Simulation summary

formula & space group & case & theory & remark & result \\
\hline
InGaZnO4 & P2/m & N on O's site next to a vacancy of In, with its cations ordered, in its lowest form at each charge & DD-r2SCAN & the supercell may bias an open shell's anisotropy; not checked against measurements & strain derivative of the formation energy in charge state 0 under tensile biaxial strain in the (001) plane 104 meV/%; ∂E_form/∂ε for [100] uniaxial loading with free lateral relaxation, tensile strain positive, charge 0 10 meV/% \\
monoclinic zirconium(IV) oxide & P2_1/c, monoclinic & V_O–Si_Zr complex, in its lowest form at each charge & DD-r2SCAN & the supercell may bias an open shell's anisotropy; not checked against measurements & biaxial strain coefficient of the formation energy ((001) plane, tensile strain positive) in charge state -1, Fermi energy at the valence-band maximum -40 meV/%; strain derivative of the defect formation energy under uniaxial tension along [100], charge state -1, Fermi level at the VBM -97 meV/% \\
cubic magnesium monoxide & Fm-3m, cubic & P_O defect, in its lowest form at each charge & r²SCAN & the supercell may bias an open shell's anisotropy; not checked against measurements & strain derivative of the formation energy in charge state 0 under tensile biaxial strain in the (001) plane -301 meV/%; rate of change of the formation energy with uniaxial-stress tensile strain along [110], q = 0, lowest value over orientations -172 meV/%; dE_f/dε for uniaxial stress ∥ [110] (ε > 0 in tension, q = 0, max. over orientations) -114 meV/% \\
HfO2 & Pca21 & F on O's site next to a vacancy of O, in its lowest form at each charge & HSE06 & the supercell may bias an open shell's anisotropy; not checked against measurements & strain derivative of the formation energy in charge state 0 under tensile biaxial strain in the (001) plane 10 meV/%; ∂E_form/∂ε for [100] uniaxial loading with free lateral relaxation, tensile strain positive, charge 0 11 meV/% \\
beta-trisilicon tetranitride & - & Zn_Si defect, in its lowest form at each charge & DD-r2SCAN & the supercell may bias an open shell's anisotropy; not checked against measurements & strain derivative of the formation energy in charge state 0 under tensile biaxial strain in the (001) plane -254 meV/%; rate of change of the formation energy with uniaxial-stress tensile strain along [100], q = 0, lowest value over orientations -144 meV/%; dE_f/dε for uniaxial stress ∥ [100] (ε > 0 in tension, q = 0, max. over orientations) -10 meV/% \\
α-aluminum(III) oxide & - & C_Al–C_Al complex, in its lowest form at each charge & DD-r2SCAN & the supercell may bias an open shell's anisotropy; not checked against measurements & biaxial strain coefficient of the formation energy ((001) plane, tensile strain positive) in charge state +4, Fermi energy at the valence-band maximum 358 meV/%; dE_f/dε for uniaxial stress ∥ [100] (ε > 0 in tension, q = +4, E_F = E_VBM, min. over orientations) 94 meV/%; maximum strain derivative of the defect formation energy over orientations, uniaxial tension along [100], charge state +4, Fermi level at the VBM 147 meV/% \\
HfZrO4 & Pc & vacancy of O next to a vacancy of O, an ordered alloy, in its lowest form at each charge & HSE06 & the pair may not be bound; not checked against measurements & biaxial strain coefficient of the formation energy ((001) plane, tensile strain positive) in charge state +4, Fermi energy at the valence-band maximum 44 meV/%; strain derivative of the defect formation energy under uniaxial tension along [100], charge state +4, Fermi level at the VBM 19 meV/% \\
monoclinic gallium sesquioxide & - & Re_Ga defect, in its lowest form at each charge & HSE06 & the supercell may bias an open shell's anisotropy; not checked against measurements & biaxial strain coefficient of the formation energy ((001) plane, tensile strain positive) in charge state +2, Fermi energy at the valence-band maximum -61 meV/%; strain derivative of the defect formation energy under uniaxial tension along [100], charge state +2, Fermi level at the VBM 12 meV/% \\